Computed values

formula; space group; case; theory; remark; result; observed
hydroxyl-covered monoclinic ZrO2(-111) with 4.5 bridged OH groups per nm²; -; band of the O-H stretch of OH bonded to Hf and Zr (one mode per cell) at the reacting site after the step O-H* + HfCl4 → O-HfCl3* + HCl, 1.3 nm² supercell; rev-vdW-DF2; "not checked against measurements; the product may have lower forms"; absolute IR intensity A per cell (E-field perpendicular to the surface) 1.8 km/mol; -
reaction Ir(C2H4)2(acac)* + H* → Ir(C2H4)2* + Hacac* on Ir(111); -; Hacac: acetylacetone (enol), acac: acetylacetonate; optB88-vdW//rev-vdW-DF2; "the same calculation in rev-vdW-DF2 missed its lab check; only an estimate, as no saddle converged"; activation energy relative to the separately adsorbed reactants 0.38 eV; -
Ru(CH3CH(CH2)CH3)Cl3 adsorbed on Al-terminated RuAl(100); -; -; rev-vdW-DF2; -; "net charge of the adsorbed species by Bader analysis -2.43 e; adsorption-induced work function change at a coverage of one adsorbate per 1.07 nm² 0.45 eV; wavenumber of the stiffest harmonic adsorbate mode 3044 cm-1"; -
tetragonal Sn2Rh; No. 140; geometry optimized at the r²SCAN level; LAK; -; average carrier speed at the Fermi level 8.28 ×10⁵ m/s; -
TiN; Fm-3m; S migration by the interstitial mechanism, at rest S takes a site of N and pushes that atom out; r2SCAN+rVV10 on rescaled r2SCAN geometries; "not checked against measurements; the small cell strains the interstitial, raising its energy; the small cell strains the saddle, raising its energy"; "Em (3D diffusion, without ZPE) 2.96 eV; activation energy for three-dimensional migration including r2SCAN zero-point energy 2.94 eV"; -
Mo cluster with 6 atoms on Pt(111); -; unreacted adsorbed state; GGA-PBEsol; "the same calculation in r2SCAN+rVV10 missed its lab check; rests on an intact structure that is metastable against reacting with the surface"; energy of the heaped or upright form less the flat-lying form 0.53 eV; -
antipolar orthorhombic (Pbca) HfO2 doped with 12.5 cat.% Ti; -; cell and ions relaxed to zero stress, single Hf28Ti4O64 SQS cell; HSE06 on r2SCAN+rVV10 geometries; not checked against measurements; "highest occupied state relative to that of the ferroelectric Pca2_1 phase (anion alignment) -0.11 eV; conduction-band-minimum shift from the polar Pca21 phase's value, anion-aligned -0.08 eV"; -
AlN(0001) (initially 0.75 ML NH2 + 0.25 ML NH3 filling the Al top sites) with 9.0 Br atoms per nm² in place of NH2; -; removal of one surface atom as AlBr3(g), surface unit cell of 1.00 nm²; r2SCAN+rVV10; "not checked against measurements; a rebuilt layer, which a real surface needn't reach; an upper bound; the polar slab has an unscreened field"; energy cost of removal at the easiest site found, with any ligands abstracted from the surface 0.91 eV; -
transition state of the gas-phase abstraction Pt(CH3)2(cod) + OH → Pt(cyclo[CH2CH2CHCHCH2CHCHCH])(CH3)2 + H2O; -; "doublet path; cod: 1,5-cyclooctadiene"; ωB97X-D3(BJ); -; "length of the breaking C–H bond 1.19 Å; C–H Mayer BO (bond being broken) 0.71; incipient O–H bond distance 1.38 Å; MBO of the forming O–H bond 0.32"; -
one bromine atom incorporated on the niobium sublattice of NbSi2 at 0.7 Å below the silicon-terminated (10-12) face; -; Br displaced from the lattice site after relaxation; BEEF-vdW on rescaled rev-vdW-DF2 geometries; "the same calculation in rev-vdW-DF2 missed its lab check on pure metals; a host atom moved far off its site; reference state: a host atom moved far off its site"; ΔE_seg (this site minus the equivalent site at 4.1 Å depth) -5.29 eV; -
α-cristobalite SiO2(101) surface with a single-silanol density of 4.9 nm⁻²; -; butanethiol adsorbed, 1.63 nm² surface unit cell, gas-phase pressure of 10 Pa; transition-state theory on ωB97M-V//r2SCAN+rVV10; not checked against measurements; log10(θ) at adsorption-desorption equilibrium for the intact molecule, 250 °C, reactions ignored -7.7; -
In-Ga-O in the amorphous phase (In:Ga at. ratio 1:5); -; "O vacancy holding two H (charge +1; as two H on metals; the missing O was bonded to 1 In and 3 Ga; nearest metals Ga at 2.1 Å, Ga at 2.3 Å, In at 2.3 Å, Ga at 2.9 Å and In at 3.6 Å)"; r²SCAN; "not checked against measurements; a learned potential made the glass; the structure isn't a minimum in HSE06; this form is never the stable one in HSE06"; "rms EPR linewidth ΔB_rms (whole pattern, In, Ga and H hyperfine structure) 23.0 mT; overall ESR hyperfine broadening from In, Ga and H nuclei (standard deviation σ, single dominant nucleus excluded) 8.1 mT; spin-density participation ratio normalised to a cell of about 180 atoms 0.020"; -
zinc blende gallium(III) phosphide; -; Co at the Ga position (Co_Ga), lowest-energy structure taken separately for each charge; r²SCAN; not checked against measurements; "(0/-1) charge transition level above the VBM 0.17 eV; pressure coefficient of the (0/-1) transition level relative to the valence band maximum 9 meV/GPa; ∂(E_CBM − ε(0/-1))/∂P -28 meV/GPa"; GaP (F-43m): defect level above the valence band = 0.41 eV (for Co, deep acceptor)
[SbF2(OH)2]⁻ in aqueous solution; -; seesaw, S = 0; ωB97M-V/SMD//B3LYP-D4 with no outer waters; -; "Wiberg bond index (WBI) between Sb and F 0.39; Sb–OH Wiberg bond index 0.66"; -
amorphous TaN with one Ta atom replaced by Be; -; mean across local environments, one per site; PBEsol on r2SCAN geometries; "not checked against measurements; a learned potential made the glass; some hops don't start from their lowest state; some hops differ from the host atom's; only 2 sites gave a value; sites were chosen for an easy hop of the host's atom"; "defect-pair binding energy with a neighbouring V_Ta (positive: attractive, negative: repulsive) 0.24 eV; activation energy offset from tantalum self-diffusion by vacancy hopping (migration energy difference minus vacancy binding energy) -1.07 eV"; -
β-phase Ga2O3(-201) with an amorphous SiO2 overlayer; -; mean line of the regular O atoms inside the β-Ga2O3 in a stack; HSE06 ΔSCF; one small model of the interface; core-level O 1s binding energy (from the valence band maximum of β-Ga2O3, calibrated to one measured line) 527.84 eV; -